First-principles data

Calculations on Hf incorporated on the Sn sublattice ($\mathrm{Hf_{Sn}}$) in stannite SnZnCu$_{2}$Se$_{4}$ (1/5 substitution) with r²SCAN+D3(BJ) yield a ΔE$_{sub}$ of -2.17 eV.

Calculations on Zr incorporated on the Ga sublattice ($\mathrm{Zr_{Ga}}$) (site 1 of 3) in Ga$_{7}$Te$_{10}$ in #155 (1/14 substitution) with GGA-PBEsol yield a ΔE$_{sub}$ of 0.80 eV.

Calculations on Hg incorporated on the Al sublattice ($\mathrm{Hg_{Al}}$) (site 1 of 2) in D022 Al$_{3}$Ti (1/27 substitution) with r²SCAN yield a ΔE$_{sub}$ of 1.41 eV.

With GGA-PBEsol, we obtain for As incorporated on the P sublattice ($\mathrm{As_{P}}$) in Ni$_{2}$PO$_{5}$ in #70 (1/4 substitution) (remark: doubtful) a ΔE$_{sub}$ of 4.02 eV.

With HSE, we obtain for Zn substituting for Ag in Au6AgSn5 in Pm (1 in 4) a ΔE$_{sub}$ of -0.45 eV.

Calculations on As incorporated on the P sublattice ($\mathrm{As_{P}}$) in NiHf$_{2}$P in #2 (1/8 substitution) with HSE (remark: doubtful: it includes the strain energy of another functional's geometry) yield a ΔE$_{sub}$ of 0.70 eV.

With MACE-MPA-0 (machine-learned potential), we obtain for Pt substituting for Pd in Hf4PdGa in P4/mcc (1 in 4) a ΔE$_{sub}$ of -0.99 eV.

With BEEF-vdW, we obtain for Mo incorporated on the W sublattice ($\mathrm{Mo_{W}}$) in WNb$_{3}$C$_{4}$ in #166 (1/4 substitution) a ΔE$_{sub}$ of -0.20 eV.